Simulation summary

DFT-r2SCAN predicts that the 193Ir nuclear gamma resonance (NGR) spectrum of BaIrZnIn2 [P4/mmm] has a quadrupole splitting (Ir) of -0.61 mm/s, a field gradient Vzz (Ir) of -3.93 ×10²¹ V/m² and a field gradient's asymmetry (Ir) of 0.00.
DFT-r2SCAN gives the 197Au Mössbauer spectrum of Ca2Pt3AuAl4 [P-4m2] a quadrupole splitting (Au) of 1.64 mm/s, a field gradient Vzz (Au) of 15.5 ×10²¹ V/m² and a field gradient's asymmetry (Au) of 0.00.